Simulation summary

We ran HSE06 hybrid DFT on lithium orthothiosilicate (space group Pnma, No. 62) and found that its calculated band gap is 4.4 eV.
We ran r2SCAN meta-GGA on potassium tetrafluorozincate (space group Pbam, No. 55) and found that its calculated band gap is 5.2 eV.
We ran HSE06 hybrid DFT on Al1 Cs1 Po2 (space group I4/mcm, No. 140) and found that its calculated band gap is 2.1 eV.
We ran r2SCAN+rVV10 on Po4 Sc1 Te2 Zr2 (space group C2/m, No. 12) and found that its calculated band gap is 0.0 eV.